Calculated properties

Task: estimate the PBE result for MoHfCN (R3m) (on the lattice of TiHfCN).
Answer: density of states N(E) averaged over approximately EF ± 0.2 eV 0.365 states/eV per atom and average vF 5.370 10⁵ m/s

Task: estimate the PBE result for ordered Mg0.5Zn0.5O (P4/mmm).
Answer: calculated band gap Eg 1.44 eV
Experimentally, Mg0.5Zn0.5O (alloy) has a band gap of 4.5 eV (film).